Formula & Case & Theory & Scissile Mo–I bond distance [Å] & Mayer bond order for the molybdenum–iodine bond that undergoes cleavage in the reaction & Scissile B–Cl bond distance [Å] & Mayer bond order for the boron–chlorine bond that undergoes cleavage in the reaction & Mo-Cl internuclear distance for the bond formed in going from reactants to products [Å] & MBO of the Mo–Cl bond that forms in the reaction \\
\hline
gas-phase ligand-exchange TS for MoI4 + BCl3 → MoClI3 + BCl2I & triplet path, step 2 of 2 & ωB97X-D3(BJ) & 2.85 & 0.56 & 2.48 & 0.29 & 2.30 & 0.91 \\